First-principles data

- Ge(100)-(2×1), with one OH and one H on each dimer, and every OH on the same side of the row, surface Ge atom (bonded to H and 2 Ge, and to O of the adsorbate; 1.6 Å below the adsorbate-free surface's top heavy atom) beside reacted O3 (split into O (on Ge) and O2 (on Ge)), coverage 0.78 per nm²: PBEsol ΔSCF on r2SCAN+rVV10 geometries (remark: a 3p hole stands in for the 3d one; other products may be lower) Ge 3d5/2 binding energy (referenced to the vacuum level of the adsorbate-free surface, calibrated to one measured line) 34.52 eV, Ge 3d5/2 chemical shift referenced to the substrate's own Ge 3d5/2 line 0.65 eV